Cd1 Pb4 Se2 Te3 (space group R3m) by r2SCAN → directional harmonic mean hole mass ⟨1/m_h*⟩⁻¹ 0.235 m₀
Ag1 Cd2 In1 S4 (space group I-42m), at 1.5 GPa by GW (G0W0 from HSE06) → calculated band gap 2.03 eV
Au4H4SeS3 (space group Cm), -0.8% biaxial strain in the (100) plane by r2SCAN+D3(BJ) → lattice parameter a 12.02 Å, lattice parameter b 6.967 Å, c 6.156 Å, crystallographic density D_x 7.221 g/cm3, ⟨d_NN⟩ 1.695 Å, minimum first-shell coordination distance d_min of Au 2.306 Å
Ag3 Bi1 In1 Sn1 (space group R3) by r2SCAN → crystallographic density D_x 9.349 g/cm3, ⟨d_NN⟩ 2.970 Å, lattice parameter a 5.884 Å, c 13.62 Å, mean Ag-site bond distance (CN = 8) 2.999 Å
ordered Zn0.2Cd0.8S0.2Se0.8 (space group Imm2) by DD-RSH-CAM → calculated minimum direct band gap 1.762 eV
In2Ga2S5Se (space group C2), -4.5% uniaxial strain along [100], other dimensions held by MACE-MPA-0 (machine-learned potential) → softest optical mode frequency at q = 0 (negative if unstable) 49.34 cm^-1
Al2 As2 Ga1 N1 (space group Imm2) by r2SCAN → density of states N(E) averaged over approximately E_F ± 0.2 eV 0.014 states/eV per atom
As1 Ca4 N1 Te1 (space group Cmcm) by PBEsol → average electron effective mass 0.30 m₀